Computed values

formula & space group & method & calculated band gap [eV] \\
\hline
Au2RuSe3 (gold ruthenium selenide) & Pm, No. 6 & r2SCAN+rVV10 & 0.00 \\